Computed values

MACE-MPA-0 (machine-learned potential) gives AgGeSe4Sn (C2, no. 5) a volume of 29 Å³/atom.
DFT-PBEsol gives IrRh8 (I4/mmm, no. 139) a volume of 14 Å³/atom.